First-principles data

1. Cs5SiP3 in Pnma, #62: r2SCAN+rVV10 calculated Kane energy of the transition across the least direct gap 0.05 eV
2. PbMg(CO3)2 in R32, #155: DFT (r2SCAN) calculated band gap 4.43 eV
3. Li3Mg4Ge4 in P-43m, #215: r2SCAN, for the best-conducting or the mean polarisation energy of the lowest plasmon for the best-conducting or the mean polarisation 2.52 eV
4. Cs2ZnF4 in I4/mmm: DD-r2SCANH with spin-orbit coupling excess of the least direct gap over the band gap by DD-r2SCANH 0.73 eV
5. InAlSiO4 in P2_1/c, #14: r2SCANh calculated least direct gap 3.46 eV, density 3.69 g/cm³
6. Th3CdN in Pm-3m: DFT-PBEsol volume 24.1 Å³ per atom
7. SrLa4Ti4O15 in P-3c1, #165, (11-20)-oriented surface: DFT-PBEsol surface energy 1.08 J/m²
8. K2CuGaP2 in Ibam: r2SCAN+rVV10 calculated Kane energy of the transition across the least direct gap 0.00 eV
9. Rb2MgBr4 in I4/mmm, #139: DD-r2SCANH with spin-orbit coupling calculated band gap 6.83 eV
10. Hf2NH in P3m1, #156: anisotropic Eliashberg theory in PBEsol superconducting temperature by anisotropic Eliashberg theory 0.0 K
11. LiInSe in Pnma, #62: HSE06+D3 calculated band gap 0.67 eV
12. TaOI2 in C2/m, temperature: 300: Boltzmann equation in PET-MAD, on a structure that the potential relaxed and DFT didn't mean lattice thermal conductivity at 300 K by the Boltzmann equation in a learned potential 10.39 W/(m K), mean lattice thermal conductivity with one isotope of each element at 300 K by the Boltzmann equation in a learned potential 10.39 W/(m K), mean width of the phonons, as a share of their frequency, at 300 K by the Boltzmann equation in a learned potential 1.4 %, share of the lattice thermal conductivity that is tunnelling between modes at 300 K by the Boltzmann equation in a learned potential 1 %, share of the heat-carrying phonons' scattering that is by four-phonon collisions at 300 K by the Boltzmann equation in a learned potential 10 %, free path beyond which half of the heat is carried at 300 K by the Boltzmann equation in a learned potential 32.2 nm
13. Mg2MnAs2 in P-3m1, #164: r2SCAN+rVV10 density 4.10 g/cm³, energy above competing phases 100 meV/atom, cohesive energy 3.20 eV/atom
14. Zn2BeTe3 in Imm2, #44: hybrid DFT (HSE06) calculated band gap 2.78 eV
15. anti-CdI2-type Ag2F: r2SCAN+rVV10 formation energy -0.86 eV per atom [experimental value: formation enthalpy -211 kJ/mol (298.15 K)]
16. Li2MgRu in Fm-3m: DFT (r2SCAN) volume 14.2 Å³ per atom